{"compound": "C8H24N6NiO4", "space_group": "P-1", "method": "r2SCAN+rVV10", "remark": "doubtful", "conduction-band effective mass [mₑ]": 5.38}
{"compound": "Mg2CdZnS4", "space_group": "Cm", "method": "vdW-DF-cx", "conduction-band effective mass [mₑ]": 0.19}
{"compound": "SrCF", "space_group": "C2/m", "system": "-4.5% (001) biaxial strain, out-of-plane dimension fixed", "method": "HSEsol", "conduction-band effective mass [mₑ]": 0.76}
{"compound": "TiZr2SrBa2O9", "space_group": "P-3m1", "system": "using the Ba2SrZr2PbO9 cell parameters", "method": "SCAN", "conduction-band effective mass [mₑ]": 0.74}
{"compound": "Cs4Ag2AsBi", "space_group": "Amm2", "method": "mBJ", "conduction-band effective mass [mₑ]": 0.36}
{"compound": "BaB2PbO6", "space_group": "R-3", "method": "HSE06", "conduction-band effective mass [mₑ]": 0.81}
{"compound": "Pb4CdZnSr4O2S12", "space_group": "P-4", "method": "HSE06", "conduction-band effective mass [mₑ]": 0.23}
{"compound": "RuSn2ZrBa4O12", "space_group": "R-3m", "method": "r²SCAN", "remark": "doubtful", "conduction-band effective mass [mₑ]": 4.80}
{"compound": "C2H10N2O5", "space_group": "P2_12_12", "method": "rVV10", "conduction-band effective mass [mₑ]": 1.77}
{"compound": "SrBi2O6", "space_group": "P-31m", "method": "MS-PBEl", "conduction-band effective mass [mₑ]": 0.42}
{"compound": "BaAgSeF", "space_group": "P4/nmm", "method": "LDA", "conduction-band effective mass [mₑ]": 0.27}
{"compound": "Sr2Ca2SbBiO", "space_group": "I4mm", "method": "PBEsol", "conduction-band effective mass [mₑ]": 0.16}
{"compound": "Cd4SnS3Se2", "space_group": "R3m", "method": "r²SCAN", "conduction-band effective mass [mₑ]": 0.21}
{"compound": "Zn4MgSe4Te", "space_group": "Imm2", "method": "mBJ", "conduction-band effective mass [mₑ]": 0.20}
{"compound": "YGaBr6", "space_group": "Fm-3m", "method": "PBEsol", "conduction-band effective mass [mₑ]": 0.24}
{"compound": "SnMnInTlI6", "space_group": "R3", "method": "r²SCAN", "conduction-band effective mass [mₑ]": 0.43}
{"compound": "C9H6CrO3", "space_group": "P2_1/m", "method": "TASK", "conduction-band effective mass [mₑ]": 3.84}
{"compound": "C10H8P3O6V", "space_group": "C2", "method": "r2SCAN+D3(BJ)-ATM", "remark": "doubtful", "conduction-band effective mass [mₑ]": 3.61}
{"compound": "SnTa2O6", "space_group": "C2/m", "system": "under biaxial strain of -2.4% in the (001) plane", "method": "PBEsol", "conduction-band effective mass [mₑ]": 0.90}
{"compound": "Zn3Cd2MgTe6", "space_group": "P3m1", "method": "PBEsol+D3(BJ)", "conduction-band effective mass [mₑ]": 0.08}
{"compound": "Cu2MgSiSSe3", "space_group": "Cm", "system": "under biaxial strain of +1.6% in the (001) plane", "method": "HSE06", "conduction-band effective mass [mₑ]": 0.19}
{"compound": "C8H12S4", "space_group": "P-1", "method": "rVV10", "remark": "doubtful", "conduction-band effective mass [mₑ]": 2.51}
{"compound": "Li4H16As3PC4O12", "space_group": "P1", "method": "rVV10", "remark": "doubtful: the cell isn't fully relaxed", "conduction-band effective mass [mₑ]": 0.59}
{"compound": "C4H10F4SiS2", "space_group": "P2_1/c", "system": "using the C4H10F4GeS2 cell parameters", "method": "r2SCAN+D3(BJ)", "conduction-band effective mass [mₑ]": 1.34}
{"compound": "MgCd3S3Se", "space_group": "Amm2", "method": "PBEsol", "conduction-band effective mass [mₑ]": 0.13}
{"compound": "Ge4RuP4", "space_group": "P1", "system": "-2.25% strain along [100], no Poisson relaxation", "method": "PBEsol", "conduction-band effective mass [mₑ]": 0.22}
{"compound": "Cu3AgZn2Si2S8", "space_group": "C2", "method": "r²SCAN", "conduction-band effective mass [mₑ]": 0.24}
{"compound": "Mg5PbSe6", "space_group": "C2/m", "method": "PBEsol", "conduction-band effective mass [mₑ]": 0.39}
{"compound": "C4H10Se", "space_group": "P1", "method": "r2SCAN+D3(BJ)", "remark": "doubtful: the k-points may have missed a band edge, or a crossing of bands", "conduction-band effective mass [mₑ]": 1.19}
{"compound": "Au3PSSe3", "space_group": "Cm", "method": "HSE06", "remark": "doubtful: it relaxed to a cell whose proportions differ from the given one's by over 8%", "conduction-band effective mass [mₑ]": 0.30}
{"compound": "InRh2Nb2Sb", "space_group": "I-42d", "method": "MS0", "remark": "doubtful", "conduction-band effective mass [mₑ]": 0.27}
{"compound": "C6H12N2S4Sn", "space_group": "C2/c", "method": "r2SCAN+rVV10", "conduction-band effective mass [mₑ]": 2.03}